Simulation summary

| crystal | symmetry | functional | result |
|---|---|---|---|
| monoclinic Pd₄CuSn | C2/m, no. 12 | r2SCAN | minimum Pd–Cu interatomic distance 2.71 Å; shortest Pd–Pd distance 2.74 Å; minimum Pd–Sn interatomic distance 2.74 Å |
| tetragonal Mg₆Rh₂Pt | P4₂/mnm, no. 136 | r2SCAN | minimum Mg–Pt interatomic distance 2.63 Å; minimum Mg–Rh interatomic distance 2.76 Å |
| rhombohedral BaPtZnGa | R3m, no. 160 | r2SCAN | minimum Pt–Ga interatomic distance 2.55 Å; minimum Pt–Zn interatomic distance 2.66 Å; minimum Ba–Pt interatomic distance 3.28 Å |
| hexagonal ErCo(CN)₆ | P6₃/mmc, no. 194 | r2SCAN | minimum C–N interatomic distance 1.16 Å; minimum Co–C interatomic distance 1.87 Å; minimum Er–N interatomic distance 2.32 Å |
| trigonal Cs₂KI₃ | P3̄m1, no. 164 | r2SCAN+rVV10 | minimum K–I interatomic distance 3.56 Å; minimum Cs–I interatomic distance 3.81 Å |
| triclinic C₃₂H₂₂Cl₂N₂O₄Pd | P1̄, no. 2 | r2SCAN+rVV10 | minimum Pd–Cl interatomic distance 2.32 Å |
| monoclinic LiPaAt₆ | C2, no. 5 | r2SCAN+rVV10 | minimum Li–At interatomic distance 2.91 Å; minimum Pa–At interatomic distance 3.01 Å |
| monoclinic IrBrCl₂ | Cm, no. 8 | r2SCAN+rVV10 | minimum Ir–Cl interatomic distance 2.35 Å; minimum Ir–Br interatomic distance 2.47 Å |
| Cu3Mn5Cl16 | Cm | r2SCAN+U | minimum Cu–Cl interatomic distance 2.28 Å; minimum Mn–Cl interatomic distance 2.47 Å |
| Au4InSi | P-1 | r2SCAN | minimum Au–Si interatomic distance 2.45 Å; minimum Au–In interatomic distance 2.79 Å |
| trigonal SrAgIO₆ | P312, no. 149 | r2SCAN | minimum I–O interatomic distance 1.88 Å; minimum Ag–O interatomic distance 2.17 Å; minimum Sr–O interatomic distance 2.53 Å |
| tetragonal ScTaCo₂ | P4/mmm, no. 123 | r2SCAN | minimum Ta–Co interatomic distance 2.62 Å; minimum Sc–Co interatomic distance 2.78 Å |
| triclinic Li₃Mn₂(HP₂O₇)(P₂O₇) | P1, no. 1 | r2SCAN+U | minimum H–O interatomic distance 1.10 Å; minimum P–O interatomic distance 1.50 Å; minimum Li–O interatomic distance 1.91 Å; minimum Mn–O interatomic distance 2.10 Å |
| tetragonal La₂Pt₄BiSb₃ | P4̄m2, no. 115 | r2SCAN | minimum Pt–Sb interatomic distance 2.58 Å; minimum Pt–Bi interatomic distance 2.74 Å; minimum La–Pt interatomic distance 3.39 Å |
| rhombohedral Sc₂Mg₂Ag₃ | R3̄m, no. 166 | r2SCAN | minimum Mg–Ag interatomic distance 2.69 Å; minimum Sc–Ag interatomic distance 2.82 Å |
| hexagonal Pd₃AgAu₃ | P6₃/m, no. 176 | r2SCAN | minimum Pd–Au interatomic distance 2.78 Å; minimum Ag–Au interatomic distance 2.82 Å |
| orthorhombic Rb₂CuNiO₄ | Fdd2, no. 43 | r2SCAN+U | minimum Ni–O interatomic distance 1.78 Å; minimum Cu–O interatomic distance 1.81 Å; minimum Rb–O interatomic distance 2.67 Å |
| CrNi5Pt6 | Immm | r2SCAN | minimum Ni–Pt interatomic distance 2.61 Å; minimum Cr–Pt interatomic distance 2.65 Å |
| monoclinic Th₃Au₂Si₄ | C2/m, no. 12 | r2SCAN | shortest Si–Si distance 2.35 Å; minimum Au–Si interatomic distance 2.45 Å; minimum Th–Si interatomic distance 3.10 Å |
| orthorhombic Ti₄ZnC₂ | Cmcm, no. 63 | r2SCAN | minimum Ti–C interatomic distance 2.10 Å; minimum Ti–Zn interatomic distance 2.56 Å |
| tetragonal Ti₂NbPd | P4/mmm, no. 123 | r2SCAN | minimum Ti–Pd interatomic distance 2.77 Å; minimum Ti–Nb interatomic distance 2.78 Å |
| monoclinic Mg₃In₇ | C2/m, no. 12 | r2SCAN | minimum Mg–In interatomic distance 3.16 Å; shortest In–In distance 3.19 Å |
| YTe | P63/mmc | r2SCAN+rVV10 | minimum Y–Te interatomic distance 3.09 Å |
| hexagonal BaCaAs₂ | P6̄2m, no. 189 | r2SCAN+rVV10 | shortest As–As distance 2.46 Å; minimum Ca–As interatomic distance 3.08 Å; minimum Ba–As interatomic distance 3.24 Å |
| orthorhombic AmVO₄ | Fddd, no. 70 | r2SCAN | minimum V–O interatomic distance 1.71 Å; minimum Am–O interatomic distance 2.38 Å |
| orthorhombic La₆AgAl₅ | Cmmm, no. 65 | r2SCAN | minimum La–Al interatomic distance 3.30 Å; minimum La–Ag interatomic distance 3.31 Å |
| rhombohedral NaAg₂MnBr₆ | R3, no. 146 | r2SCAN+U+rVV10 | minimum Mn–Br interatomic distance 2.69 Å; minimum Ag–Br interatomic distance 2.74 Å; minimum Na–Br interatomic distance 2.87 Å |
| tetragonal TmPaGe₂O₈ | I4̄m2, no. 119 | r2SCAN | minimum Ge–O interatomic distance 1.75 Å; minimum Pa–O interatomic distance 2.23 Å; minimum Tm–O interatomic distance 2.24 Å |
| rhombohedral V₃WTe₇Se | R3m, no. 160 | r2SCAN+rVV10 | minimum V–Se interatomic distance 2.51 Å; minimum V–Te interatomic distance 2.70 Å; minimum W–Te interatomic distance 2.73 Å |
| tetragonal LaRh₅SbP₂ | P4/mmm, no. 123 | r2SCAN | minimum Rh–P interatomic distance 2.27 Å; minimum Rh–Sb interatomic distance 2.66 Å; minimum La–Rh interatomic distance 2.85 Å |
| monoclinic K₂Mn₂Si₃O₉ | Pc, no. 7 | r2SCAN+U | minimum Si–O interatomic distance 1.60 Å; minimum Mn–O interatomic distance 2.03 Å; minimum K–O interatomic distance 2.65 Å |
| rhombohedral TiHSeCl | R3m, no. 160 | r2SCAN+rVV10 | minimum Ti–H interatomic distance 1.92 Å; minimum H–Se interatomic distance 2.55 Å; minimum Ti–Cl interatomic distance 2.55 Å |